Q: What does optB88-vdW//rev-vdW-DF2 give for the HCOOH* → CHOH* + O* step on an Rh(111) slab with 2.5 Me-amd per nm² already adsorbed (1.57 nm² cell, Me-amd: N,N'-dimethylacetamidinate) (remark: not checked against measurements)?
A: The reaction energy relative to isolated adsorbed species, without coadsorbate interactions is 0.26 eV.

Task: estimate the RPBE//rev-vdW-DF2 result for the surface reaction N2H4(ads) → 2 NH2(ads) on Mo(110) with (CH3)3CN preadsorbed at a coverage of 2.9 nm⁻² (1.75 nm² cell) (remark: not checked against measurements).
Answer: reaction energy relative to isolated adsorbed species, without coadsorbate interactions -2.80 eV

Q: What does r²SCAN ΔSCF on r²SCAN+rVV10 geometries give for a C atom (bonded to H, 2 C and Hf; one of 6 alike) of intact adsorbed HfCp2Me2 on clean Ru(0001) (coverage 0.99 per nm²) (remark: not checked against measurements; partly dissociated, with a bond stretched by over 18%)?
A: The core-level C 1s binding-energy shift (relative to C bonded to H, 2 C and Hf in gaseous HfCp2Me2, after adding the adsorbate-free surface's work function) is -0.54 eV, the initial-state part of the C 1s shift (relative to C bonded to H, 2 C and Hf in gaseous HfCp2Me2, after adding the adsorbate-free surface's work function) is 1.67 eV and the final-state (screening) part of the C 1s shift (relative to C bonded to H, 2 C and Hf in gaseous HfCp2Me2, after adding the adsorbate-free surface's work function) is -2.21 eV.

Q: What does RPBE on r²SCAN geometries give for Sb substituted at the Ni position in non-crystalline Ni60Nb40 (mean over sites) (remark: the same calculation in r2SCAN missed its lab check; a learned potential made the glass; only 2 sites gave a value; sites were chosen for an easy hop of the host's atom)?
A: The vacancy-hop activation energy relative to Ni self-diffusion (migration barrier difference minus binding energy) is -0.59 eV.

Q: What does r²SCAN on HSE06 geometries give for As on N's site next to B on Ga's site in wurtzite GaN (P63mc) (charge +1, spin 1/2, about Cs symmetry, nucleus: Ga with 4 N at 1.95 to 2.10 Å, 3.12 Å from the atom with the most spin) (remark: the isotropic part lacks core polarization; in a test radical the isotropic part was over 25% off the all-electron value)?
A: The A_iso(⁶⁹Ga) is -18.8 MHz and the b(⁶⁹Ga) (axial hf term, A∥ = a + 2b) is 1.53 MHz.

Q: What does PBEsol give for Fe_1 on Ti(0001) (remark: the program warned about an electronic state; functionals disagree on its spin)?
A: The distance to the closest Ti atom at the energetically most favorable site is 2.22 angstrom, the adatom z coordinate at its ground-state site, with the clean surface's topmost atom at z = 0 is 1.44 angstrom and the Hirshfeld spin moment (absolute value) of the adsorbed atom at its global-minimum adsorption site is 0.04 μB.

Task: estimate the r²SCAN-D4//rev-vdW-DF2 result for gaseous Hg2I4 in the saturated vapor over solid HgI2 (layered structure, space group P42/nmc, 8 formula units per primitive cell) (remark: the same calculation in rev-vdW-DF2 missed its lab check on differences between like compounds; melting and decomposition are ignored).
Answer: mole fraction at the temperature giving a vapor pressure of 1 Torr 9.3e-05

Task: estimate the ωB97X-D3(BJ) result for the pre-reactive complex in the gas-phase insertion reaction of Al(CH3)2Cl with SiHCl to give Al(SiHCl2)(CH3)2 (singlet).
Answer: entropy minus the summed entropies of the isolated reactants, all at 1 bar and 298 K -176.9 J/(mol K), length of the extra aluminum-chlorine bond connecting the two reaction partners 2.31 angstrom, bond order (Mayer) of the additional Al···Cl bonding interaction between the reactants 0.60 and Hirshfeld partial charge summed over the first reactant's atoms 0.01 e

Q: What does PW6B95-D3(BJ)//ωB97X-D3(BJ) give for the gas-phase reaction MoCp2 + Si(OH)(CH3)(OSiH3)2 → MoH(OSi(CH3)(OSiH3)2)Cp2 (second reactant: a molecular model of a silanol beside a methyl; surface modeled: a low-k organosilicate) (remark: not checked against measurements)?
A: The ΔH_rxn at 298 K is -129.9 kJ/mol.

Task: estimate the DD-PBE0 on HSE06 geometries result for Zn on Sn's site in rutile SnO2 (P42/mnm) (charge -1, spin 1/2, about Cs symmetry, nucleus: Sn with 6 O at 2.02 to 2.09 Å, 4.82 Å from the atom with the most spin, mean of 2 alike).
Answer: ∫(ρ↑ − ρ↓) dV over the atom's Voronoi cell 0.000 electrons

Q: What does r²SCAN+rVV10 give for the band of the bend of OH bonded to two Al (mixed with the Mo-F stretch of F bonded to Mo; the 4th highest in wavenumber of 4 such; one mode per cell) at the reacting site before the step O-H* + O-MoF5* → (O)2MoF4* + HF (earlier: MoF6 binds at O-H and loses F as HF) on hydroxylated α-Al2O3(0001), with 15.3 bridging OH per nm² (1.4 nm² cell) (remark: less sure, as it couples to atoms that were held)?
A: The band composition (share of the assigned motion) is 57 %.

Task: estimate the r²SCAN+rVV10 result for 6L MoS2 (AbA/CaC/AbA/BcB/AbA/BcB) (sites lettered from the bottom, anions in capitals).
Answer: perpendicular separation of neighbouring atomic planes across the gap between layers 1 and 2 from the bottom 3.105 angstrom, perpendicular separation of neighbouring atomic planes across the gap between layers 2 and 3 from the bottom 3.094 angstrom, perpendicular separation of neighbouring atomic planes across the gap between layers 3 and 4 from the bottom 3.091 angstrom, perpendicular separation of neighbouring atomic planes across the gap between layers 4 and 5 from the bottom 3.095 angstrom and perpendicular separation of neighbouring atomic planes across the gap between layers 5 and 6 from the bottom 3.106 angstrom

Q: What does LAK ΔSCF on r²SCAN geometries give for an O atom (neighbours Ga at 1.81 Å (which has 4 O), Zn at 1.87 Å (3 O), In at 2.08 Å (5 O); 2.71 Å from the defect) at an O vacancy (charge 0; the missing O was bonded to 1 In, 1 Ga and 1 Zn; nearest metals Ga at 1.7 Å, In at 1.8 Å, Zn at 1.9 Å, Ga at 3.7 Å and In at 4.0 Å) in amorphous In-Ga-Zn oxide (In:Ga:Zn = 1:2:1) (remark: not checked against measurements; a learned potential made the glass)?
A: The O 1s chemical shift in binding energy, referenced to the average of all O sites in the defect-free film is -0.34 eV.

Q: What does ωB97X-D3(BJ) give for the gas-phase ligand exchange Mo((CH3)3CN)2Cl2 + Al(CH3)3 → Mo((CH3)3CN)2(CH3)Cl + Al(CH3)2Cl?
A: The Mo-C bond length in the first product (bond formed by the reaction) is 2.11 angstrom, the MBO of the newly formed Mo–C bond in product 1 is 1.12, the Hirshfeld atomic charge of molybdenum in product 1 is 0.70 e, the new Al–Cl bond length in the second product is 2.11 angstrom, the Mayer bond order (MBO) of the newly formed Al–Cl bond in the second product is 1.14 and the net charge on Al in the second product from Hirshfeld population analysis is 0.58 e.

Q: What does r2SCAN give for N on O's site next to interstitial H in HfSiO4 (I41/amd) (in its lowest form at each charge) (remark: not checked against measurements)?
A: The lowest principal value of the elastic dipole tensor for q = +2, E_F = E_VBM (positive = expansive) is 1.3 eV, the median eigenvalue of P_ij for q = +2 and E_F = E_v (positive = lattice expansion) is 7.5 eV and the maximum eigenvalue of the elastic dipole tensor P_ij for q = +2 and E_F = E_VBM (positive = expansive) is 11.9 eV.

Q: What does r2SCAN give for an O atom (bonded to 1 In and 2 Ga; 2.26 Å from the defect) at interstitial H (charge -1; as a hydroxyl; nearest metals Ga at 2.6 Å, Ga at 2.7 Å, Ga at 2.8 Å, Ga at 2.9 Å and Ga at 3.0 Å) in amorphous In-Ga oxide (In:Ga = 1:5) (remark: not checked against measurements; a learned potential made the glass; metals trap two of the electrons, and in HSE06 such forms are almost never as stable as charge +1; includes a lasting rearrangement of the glass; without the cell's charged background, about 0.2 eV higher per unit of positive charge; with the core hole its sign may differ)?
A: The initial-state O 1s binding energy relative to the average for oxygen in the defect-free film is 0.21 eV and the initial-state O 1s core-level shift (CLS) from the same atom's binding energy in the pristine structure is 0.05 eV.

Q: What does r²SCAN + T-matrix and Boltzmann transport give for B on P's site in zinc-blende InP (F-43m) (neutral, 2 unpaired electrons) (remark: this method missed its lab check; leaves out scattering by the defect's spin or reorientation; rough, as its electronic state depends on the k-points; sensitive to a small gap between the defect's levels)?
A: The lattice thermal conductivity at 300 K for a defect concentration of 1 × 10¹⁷ cm⁻³ is 63.7 W m⁻¹ K⁻¹, the k_L (300 K, defect conc. 1e18 cm⁻³) is 59.7 W m⁻¹ K⁻¹, the lattice thermal conductivity (LTC) with 1 × 10^19 defects/cm^3 at T = 300 K is 42.4 W m⁻¹ K⁻¹ and the lattice thermal conductivity (LTC) with 1 × 10^20 defects/cm^3 at T = 300 K is 16.7 W m⁻¹ K⁻¹.

Task: estimate the PBEsol ΔSCF on HSE06 geometries result for a Si atom (bonded to 3 C at 1.85 to 1.88 Å and 1 P at 2.18 Å; bonded to the added P; 1.4 Å into the 4H-SiC from the interface at the C face (000-1) of 4H-SiC) at a C dangling bond (backed by three Si) with P in place of the C (charge 0; 0.3 Å into the 4H-SiC from the interface at the C face (000-1) of 4H-SiC) in a stack of SiO2 on the polar faces of 4H-SiC (remark: atoms' shifts narrowly missed their lab check; one small model of the interface; the frozen core made Si's shifts 12% too large in test molecules).
Answer: ΔBE (Si 2p, same atom, with defect minus without) -0.11 eV, contribution of initial-state effects to the silicon 2p XPS shift compared with the same atom without the defect 0.02 eV and contribution of final-state screening to the silicon 2p XPS shift compared with the same atom without the defect -0.13 eV

Q: What does r²SCAN+rVV10 give for polar orthorhombic HfO2 with Ce substituting for 12.5% of the cations ((111) film at 0% biaxial strain, one quasi-random Hf28Ce4O64 cell, uniform polarization reversal through the tetragonal structure) (remark: this method missed its lab check; real films switch at far lower fields)?
A: The E_c,int from the path's maximum slope, forward direction is 14.7 MV/cm and the intrinsic coercive field from the maximum slope of the switching path, backward is 14.0 MV/cm.

Q: What does B3LYP-D4/C-PCM with 12 explicit outer waters give for [Co(NH2OH)3(H2O)3]2+ (solvent: water) (octahedral, quartet, ligand bound by 1 O on N and 2 amine N, protonated at O on N ×2 and amine N; ligand, in any protonation state: hydroxylamine)?
A: The mean bond length from Co to the ligand's O on N is 2.063 Å, the Co–N(ligand amine) distance (mean) is 2.155 angstrom, the average Co–O distance to the coordinated water molecules is 2.150 angstrom, the n_HB donated to outer-shell waters is 8 and the number of hydrogen bonds donated to the solute by outer-shell water molecules is 4.

Task: estimate the r²SCAN+rVV10 result for the band of the Si-O stretch of OH bonded to Si (mixed with the motion of the slab's own bonds; Si-O stretch of O bonded to Mo and Si; the lower in wavenumber of 2 such; 5 modes per cell) at the reacting site after the step O-H* + O-MoCl4* → (O)2MoCl3* + HCl (earlier: MoCl5 binds at O-H and loses Cl as HCl) on amorphous SiO2 with a surface OH density of 4.1 nm⁻² (1.5 nm² cell) (remark: not checked against measurements; one small patch, and a learned potential made the glass; the product may have lower forms).
Answer: IR intensity per cell with the field normal to the surface 13 km/mol

Task: estimate the r²SCAN on HSE06 geometries result for a defect pair of F incorporated on the O sublattice and F incorporated on the O sublattice in sinoite (disilicon dinitride oxide) (charge -1, spin 1/2, about Cs symmetry, nucleus: Si with 3 N at 1.77 to 1.80 Å and 2 F at 1.89 to 1.91 Å, with the most spin, mean of 2 alike) (remark: this charge is never the stable one; the isotropic part lacks core polarization).
Answer: Fermi-contact hyperfine coupling a for silicon-29 -297 MHz and b(²⁹Si) (A∥ = a + 2b) -24.4 MHz

Task: estimate the optB86b-vdW on r²SCAN geometries result for Si on Pt's site in PtAl2 (Fm-3m) (remark: not checked against measurements).
Answer: defect formation energy of dissolved Si, chemical potentials fixed by bulk Si and bulk Pt 1.98 eV

Q: What does r2SCAN give for In interstitial in a-Ta39Al14N47 (relaxed from the largest voids, mean over sites) (remark: not checked against measurements; a learned potential made the glass)?
A: The insertion energy relative to bulk In is 2.88 eV.